Calculated properties

Within transition-state theory on optB88-vdW//r2SCAN+rVV10 (no better than guessing on published processes), the initial uptake of WF6 with no inhibitor on bare TiN(100) surface versus an amorphous SiO2 surface with 4.1 OH per nm² (precursor at 10 Pa) (remark: r2SCAN+rVV10 missed its lab check on sticking probabilities; first steps on ideal surfaces, not a film's selectivity; one patch of a glass that a learned potential made; the slab has a lower form; this approach missed its lab check on selectivity; uptake on TiN(100) may be too high) is found to have a log10 of the uptake rate on TiN(100) over that on SiO2 (250 °C) of 6.3, a log10 of the uptake rate on TiN(100) over that on SiO2 (400 °C) of 6.0 and a log10 of the uptake rate on TiN(100) over that on SiO2 (550 °C) of 5.8.